First-principles data

Ti3Cu2Al4 in C2/m, (010) surface, 8.5 Å film by r2SCAN => work function 4.52 eV
Ba$_3$Cu$_2$O$_6$(101) slab in I4/mmm, 7.7 Å thick film by PBEsol => work function 4.57 eV